First-principles data

Task: estimate the DD-r2SCAN result for Re on Si's site in diamond cubic Si in Fd-3m (in its lowest form at each charge).
Answer: Ω_rel at q = 0 1.9 Å³, lowest (most negative or least positive) strain derivative of the formation energy among defect orientations, (001) biaxial tension, q = 0 -24 meV/%, biaxial strain coefficient of the defect formation energy ((001) plane, tensile positive), highest value over all orientations, charge state 0 3 meV/%, rate of change of the formation energy with uniaxial-stress tensile strain along [110], q = 0, lowest value over orientations -11 meV/% and rate of change of the formation energy with uniaxial-stress tensile strain along [110], q = 0, highest value over orientations 1 meV/%

Task: estimate the r2SCAN result for hafnium-site manganese in monoclinic hafnium(IV) oxide (in its lowest form at each charge) (remark: not checked against measurements).
Answer: relaxation volume ΔV_rel of the -2 charge state, Fermi energy at the valence band edge 5.0 Å³ and relaxation volume for q = -2, E_F at the CBM 3.2 Å³

Q: What does r2SCAN give for a complex of carbon-site boron and carbon-site boron in 3C-carborundum (in its lowest form at each charge) (remark: not checked against measurements)?
A: The relaxation volume ΔV_rel of the +1 charge state, Fermi energy at the valence band edge is 8.9 Å³, the relaxation volume for q = +1, E_F at the CBM is 8.4 Å³, the min. slope of formation energy vs. (001) biaxial tensile strain across orientational variants of the defect, q = +1, E_F = VBM is -205 meV/%, the largest (most positive) strain derivative of the formation energy among defect orientations, (001) biaxial tension, charge state +1, Fermi level at the valence band maximum is -99 meV/%, the strain sensitivity of the defect formation energy under [110] uniaxial tensile stress, signed minimum over orientations (q = +1, Fermi level at VBM) is -166 meV/% and the maximum strain derivative of the defect formation energy over orientations, uniaxial tension along [110], charge state +1, Fermi level at the VBM is 61 meV/%.

Q: What does HSE06 give for interstitial C in wurtzite AlN in P63mc (in the lowest form on its migration path) (remark: a rival form or path lies close; not checked against measurements)?
A: The relaxation volume ΔV_rel of the +2 charge state, Fermi energy at the valence band edge is 12.7 Å³ and the relaxation volume for q = +2, E_F at the CBM is 26.7 Å³.